Calculated properties

According to r2SCAN-D4/SMD//B3LYP-D4, the aqueous reaction H2O + GeH(OH)(SiH3)2 → H2 + Ge(OH)2(SiH3)2 (undissociated molecules at 1 mol/L in pure water, no explicit solvent) (remark: checked against only a few measurements) has a Gibbs free energy of reaction at 25 °C of -20.0 kJ/mol. According to DLPNO-CCSD(T)/CBS//B3LYP-D4 plus ωB97M-V/SMD solvation, the aqueous-phase reaction between H2O2 and Si(OH)(SiH3)3 forming H2O and Si(OH)(SiH3)2(OSiH3) (undissociated molecules at 1 mol/L in pure water, no explicit solvent) (remark: checked against only a few measurements) has a Gibbs free energy of reaction at 25 °C of -525.8 kJ/mol. According to LC-ωPBE-D3(BJ)/SMD//B3LYP-D4, the aqueous reaction HF + Si(NH2)3(NHSiF3) → SiF3(NH2) + SiF(NH2)3 (undissociated molecules at 1 mol/L in pure water, no explicit solvent) (remark: checked against only a few measurements; the continuum hydrates HF too weakly) has a Gibbs free energy of reaction at 25 °C of -81.5 kJ/mol. At the DLPNO-CCSD(T)/CBS//B3LYP-D4 plus ωB97M-V/SMD solvation level, the aqueous-phase reaction between HF and Si(GeH3)(SiH3)2(SiH2OH) forming SiH2F(OH) and SiH(GeH3)(SiH3)2 (undissociated molecules at 1 mol/L in pure water, no explicit solvent) (remark: checked against only a few measurements; the continuum hydrates HF too weakly) shows a Gibbs free energy of reaction at 25 °C of -132.6 kJ/mol. According to ωB97M-V/C-PCM//B3LYP-D4, the solution reaction HCl + Si(NH2)3(N(SiH3)2) → SiCl(NH2)3 + SiH3(NHSiH3) (solvent: water) (undissociated molecules at 1 mol/L in pure water, no explicit solvent) (remark: checked against only a few measurements) has a Gibbs free energy of reaction at 25 °C of -42.6 kJ/mol. According to LC-ωPBE-D3(BJ)/SMD//B3LYP-D4, the aqueous-phase reaction between H2O2 and Si(OH)(PH2)(SiH3)2 forming H2O and Si(OH)(PH2)(SiH3)(OSiH3) (undissociated molecules at 1 mol/L in pure water, no explicit solvent) (remark: checked against only a few measurements) has a Gibbs free energy of reaction at 25 °C of -514.0 kJ/mol. At the DLPNO-CCSD(T)/CBS//B3LYP-D4 plus ωB97M-V/SMD solvation level, the aqueous-phase reaction between HCl and Hf(OH)3(NH2) forming NH3 and HfCl(OH)3 (undissociated molecules at 1 mol/L in pure water, no explicit solvent) (remark: checked against only a few measurements) shows a Gibbs free energy of reaction at 25 °C of -106.2 kJ/mol. According to ωB97M-V/SMD//B3LYP-D4, the aqueous reaction H2O + Si(OH)(SiH3)2(OSiH3) → Si(OH)2(SiH3)(OSiH3) + SiH4 (undissociated molecules at 1 mol/L in pure water, no explicit solvent) (remark: checked against only a few measurements) has a Gibbs free energy of reaction at 25 °C of -128.5 kJ/mol and a ΔrE (electronic) of -113.0 kJ/mol. According to DLPNO-CCSD(T)/CBS//B3LYP-D4 plus ωB97M-V/SMD solvation, the aqueous reaction H2O + H12N4O2Si4 (SMILES O[Si]1(O)N[SiH2]N[SiH2]N[SiH2]N1) → Si(OH)3(NHSiH2NHSiH2NHSiH2NH2) (undissociated molecules at 1 mol/L in pure water, no explicit solvent) (remark: checked against only a few measurements) has a Gibbs free energy of reaction at 25 °C of -13.2 kJ/mol. At the LC-ωPBE-D3(BJ)/SMD//B3LYP-D4 level, the aqueous-phase reaction between HCl and Ge(OH)2(GeH3)2 forming GeH4 and GeCl(OH)2(GeH3) (undissociated molecules at 1 mol/L in pure water, no explicit solvent) (remark: checked against only a few measurements) shows a Gibbs free energy of reaction at 25 °C of -55.9 kJ/mol. At the ωB97M-V/C-PCM//B3LYP-D4 level, the aqueous-phase reaction between H2O and Si(OH)2(CH2SiH3)2 forming SiH3(CH3) and Si(OH)3(CH2SiH3) (undissociated molecules at 1 mol/L in pure water, no explicit solvent) (remark: checked against only a few measurements) shows a Gibbs free energy of reaction at 25 °C of -104.5 kJ/mol. According to DLPNO-CCSD(T)/CBS//B3LYP-D4 plus ωB97M-V/SMD solvation, the aqueous-phase reaction between H2O and GeH(SiH3)3 forming H2 and Ge(OH)(SiH3)3 (undissociated molecules at 1 mol/L in pure water, no explicit solvent) (remark: checked against only a few measurements) has a Gibbs free energy of reaction at 25 °C of 21.6 kJ/mol. At the ωB97M-V/C-PCM//B3LYP-D4 level, the aqueous reaction H2O + H12Si6 (SMILES [SiH2]1[SiH2][SiH2][SiH2][SiH2][SiH2]1) → SiH2(OH)(SiH2SiH2SiH2SiH2SiH3) (undissociated molecules at 1 mol/L in pure water, no explicit solvent) (remark: checked against only a few measurements) shows a Gibbs free energy of reaction at 25 °C of -41.5 kJ/mol. At the r2SCAN-D4/SMD//B3LYP-D4 level, the aqueous reaction Si(CH3)3(OSi(OH)3) + NH2OH → Si(CH3)3(ONH2) + Si(OH)4 (undissociated molecules at 1 mol/L in pure water, no explicit solvent) (remark: checked against only a few measurements) shows a Gibbs free energy of reaction at 25 °C of 14.6 kJ/mol. According to DLPNO-CCSD(T)/CBS//B3LYP-D4 plus ωB97M-V/SMD solvation, the aqueous reaction Si(NH2)(NHSiH3)3 + H3PO4 → NH3 + Si(NHSiH3)3(OP(O)(OH)2) (undissociated molecules at 1 mol/L in pure water, no explicit solvent) (remark: checked against only a few measurements) has a Gibbs free energy of reaction at 25 °C of -38.8 kJ/mol. According to PBE0-D3(BJ)/SMD//B3LYP-D4, the solution reaction HCl + Si(OH)3(OSi(OH)3) → SiCl(OH)3 + Si(OH)4 (solvent: water) (undissociated molecules at 1 mol/L in pure water, no explicit solvent) (remark: checked against only a few measurements) has a Gibbs free energy of reaction at 25 °C of 4.8 kJ/mol.